Simulation summary

Task: estimate the PET-OMat-S (machine-learned potential) result for Ag5Sr in #216 (under 1.5 GPa) (remark: without LO-TO splitting).
Answer: highest phonon wavenumber at q = 0 (without LO–TO splitting) 214 1/cm

Task: estimate the DFT (PBEsol) result for CN2Ti6Zr3 in #12 (+2.4% (001) biaxial strain, out-of-plane dimension fixed) (remark: without LO-TO splitting).
Answer: highest phonon wavenumber at q = 0 (without LO–TO splitting) 647 1/cm

Task: estimate the DFT (r2SCAN) result for In3AlAs2Sb2 in P3m1 (at 4 GPa) (remark: without LO-TO splitting).
Answer: highest phonon wavenumber at q = 0 (without LO–TO splitting) 359 1/cm

Q: What does rVV10 give for HgI4Nb in #12 (remark: without LO-TO splitting)?
A: The highest phonon wavenumber at q = 0 (without LO–TO splitting) is 191 1/cm.

Q: What does DFT (r2SCAN) give for Ca3O9Sc4 in #146 (remark: without LO-TO splitting)?
A: The highest phonon wavenumber at q = 0 (without LO–TO splitting) is 720 1/cm.

Task: estimate the r2SCAN+D3(BJ) result for AgGaP2SSe5 in #1 (remark: without LO-TO splitting).
Answer: highest phonon wavenumber at q = 0 (without LO–TO splitting) 531 1/cm

Q: What does hybrid DFT (HSE06) give for Pd2Ga3 in P-3m1 (remark: without LO-TO splitting)?
A: The highest phonon wavenumber at q = 0 (without LO–TO splitting) is 217 1/cm.

Q: What does HSE12 give for Ti2SiO in R3m (remark: without LO-TO splitting)?
A: The highest phonon wavenumber at q = 0 (without LO–TO splitting) is 526 1/cm.

Task: estimate the DFT (PBEsol) result for Au2Pd3Zr in #65 (remark: without LO-TO splitting).
Answer: highest phonon wavenumber at q = 0 (without LO–TO splitting) 201 1/cm

Task: estimate the PET-OMAD-S (machine-learned potential) result for HfPt2Zr3 in #99 (remark: without LO-TO splitting).
Answer: highest phonon wavenumber at q = 0 (without LO–TO splitting) 219 1/cm

Task: estimate the hybrid DFT (HSE06) result for CsPN2 in Fd-3m (remark: without LO-TO splitting).
Answer: highest phonon wavenumber at q = 0 (without LO–TO splitting) 1206 1/cm

Task: estimate the DFT (PBEsol) result for Cu3Au-type Ni3Sn ((001) biaxial strain, ε = -1.5%) (remark: without LO-TO splitting).
Answer: highest phonon wavenumber at q = 0 (without LO–TO splitting) 275 1/cm

Q: What does DFT (PBEsol) give for Al4InP4Sb in #160 (+3% axial strain along [11-20] at fixed cross-section) (remark: without LO-TO splitting)?
A: The highest phonon wavenumber at q = 0 (without LO–TO splitting) is 444 1/cm.

Q: What does PET-OMat-S+D3(BJ) (machine-learned potential) give for CuAu-I ordered As2GaIn (+3% strain applied along the [001] axis) (remark: without LO-TO splitting)?
A: The highest phonon wavenumber at q = 0 (without LO–TO splitting) is 238 1/cm.

Task: estimate the PET-OMat-S (machine-learned potential) result for BeMnO4Zn2 in #121 (remark: without LO-TO splitting).
Answer: highest phonon wavenumber at q = 0 (without LO–TO splitting) 644 1/cm

Task: estimate the AM05 result for LiRhSiTi in #216 (remark: without LO-TO splitting).
Answer: highest phonon wavenumber at q = 0 (without LO–TO splitting) 491 1/cm